DFT results

[r2SCAN on HSE06 geometries] monoclinic ZrO2 [#14], iron substituting for zirconium, charge -2, spin 2, about C1 symmetry, nucleus: Zr with 7 O at 1.96 to 2.34 Å, 3.87 Å from the atom with the most spin (remark: not checked against measurements): CQ(⁹¹Zr) = -21.7 MHz
[r2SCAN on HSE06 geometries] ordered Hf0.5Zr0.5O2 [#7], lanthanum–gallium defect pair (La_{Zr}–Ga_{Hf}), polar orthorhombic phase, Hf and Zr in alternate (001) planes, charge -1, spin 1/2, about C1 symmetry, nucleus: Zr with 7 O at 2.05 to 2.30 Å, 2.15 Å from the atom with the most spin (remark: this charge is never the stable one): CQ(⁹¹Zr) = 35.9 MHz, Voronoi atomic spin population ρ = -0.017 electrons